First-principles data

4-atom Ta cluster on α-cristobalite SiO<sub>2</sub>(101) at 4.9 F nm⁻², adsorbed without reacting with the surface by HSE06+D3(BJ)//r2SCAN+rVV10 (remark: the same calculation in r2SCAN+rVV10 missed its lab check; rests on an intact structure that is metastable against reacting with the surface) => energy of the heaped or upright form less the flat-lying form -1.05 eV
tetragonal BaTiO3 (P4mm), Cu on Ba's site by HSE06 (remark: the perfect host is probably unstable at 0 K; less sure for a partly filled d or f shell; the host's gap is unsure; this method missed its lab check) => transition level ε(+/0) measured from the VBM 1.07 eV, transition level ε(+/0) measured down from the CBM 2.30 eV, transition level ε(0/-) measured from the VBM 2.74 eV, transition level ε(0/-) measured down from the CBM 0.62 eV
Si0.5Ge0.5(100)-(2×1), with one H on each dimer atom, etch step (*Si)2(*SiH)GeF + HF(g) → (*Si)2GeF2 + *SiH2 (HF breaking the Ge-Si dimer bond), at a site where one Ge atom starts bonded to F at 1.76, Si at 2.40, Si at 2.41, Si at 2.45 Å, 1.22 nm² cell by RPBE//r2SCAN+rVV10 (remark: r2SCAN+rVV10 missed its lab check on barriers; one random arrangement of the alloy) => E<sub>a</sub> from the adsorbed state 1.54 eV, ΔE<sub>TS</sub> (relative to the separated reactants) 1.37 eV, E<sub>b</sub>,rev 1.60 eV
tetragonal P42/nmc HfO<sub>2</sub> co-doped with Sc on 3.12% of cation sites and F on 1.56% of anion sites, fully relaxed, single Hf<sub>31</sub>ScO<sub>63</sub>F SQS by r2SCAN+rVV10 => average Z*<sub>Born</sub>(Sc) 3.95 e, average Z*<sub>Born</sub>(Hf) 5.26 e, average Z*<sub>Born</sub>(O) -2.63 e, average Z*<sub>Born</sub>(F) -1.60 e
clean Si(001)-2×1 with rebonded SB steps, reaction SiH4(g) → SiH3* + H* (dissociative adsorption) at two neighbouring rebonded atoms at a step's foot (bare Si and bare Si), 4.73 nm² cell by rev-vdW-DF2//r2SCAN+rVV10 (remark: not checked against measurements; the steps were kept buckled, though a level form with spins is lower in some methods) => energy of adsorption before reaction, with negative values for bound states -0.41 eV
reaction AlH(N(CH3)3)* → AlH* + N(CH3)3* on Al-terminated γ-TiAl(110) by harmonic transition-state theory on RPBE//rev-vdW-DF2 => log10 k<sub>f</sub>(200 °C) in s⁻¹ 10.8, log10 k<sub>f</sub>(300 °C) in s⁻¹ 11.3, log10 k<sub>f</sub>(400 °C) in s⁻¹ 11.6, common logarithm of the rate constant of the back reaction in s⁻¹ per site, at 300 °C and unit coverages 8.7
Ge(100)-(2×1), with one OH and one H on each dimer, and every OH on the same side of the row, band of the antisymmetric C-H stretch of CH3 bonded to C (6 modes per cell) at the reacting site after the step O-H* + Hf(NEtMe)4 → O-Hf(NEtMe)3* + HNEtMe, 1.3 nm² cell by r2SCAN+rVV10 (remark: the product may have lower forms) => mean length of the bonds involved in the stretch 1.094 Å, Cartesian harmonic force constant k coupling the two atoms along their bond 29.6 eV/Å²
ScOs<sub>3</sub>B<sub>4</sub> (Cmcm), after r2SCAN structural relaxation, unit cell with a < c < b by r2SCAN+SOC + Boltzmann transport with a constant mean free path (remark: the same calculation in r2SCAN missed its lab check; the mean Hall coefficient's sign depends on the scattering that is assumed; so anisotropic that a polycrystal's value can lie far from the mean; numerically unsure, as it hardly conducts in one direction) => weak-field ordinary Hall coefficient at 295 K with the magnetic field along the a axis 8.39 ×10⁻¹⁰ m³/C, low-field ordinary Hall constant at 295 K for a field applied along the b direction (positive if hole-like) 0.597 ×10⁻¹⁰ m³/C, initial slope dρ_H/dB of the ordinary Hall resistivity at 295 K for B ∥ c (negative if electron-like) -2.21 ×10⁻¹⁰ m³/C, 295 K ordinary Hall coeff. (low field, avg. over directions, − for electrons, + for holes) 2.26 ×10⁻¹⁰ m³/C